DFT results

With DFT-r2SCAN, we obtain for an O atom (bonded to 1 In, 1 Ga and 2 Zn; 2.91 Å from the defect) at an O vacancy holding two H (charge +2; as one H on metal and a hydroxyl; the missing O was bonded to 1 In, 1 Ga and 1 Zn; nearest metals In at 2.0 Å, Ga at 2.0 Å, Zn at 2.5 Å, Zn at 2.9 Å and Ga at 2.9 Å) in a-InGaZnO4 (cooling rate 3 K/ps) (remark: such values missed their lab check; a learned potential made the glass) a ¹⁷O C_Q of -2.65 MHz and an EFG asymmetry parameter η of 0.49.